Sr<sub>2</sub>FeTaO<sub>6</sub> in No. 225 by hybrid DFT (HSE06) (remark: not the ground state) → energy of formation -2.8 eV/atom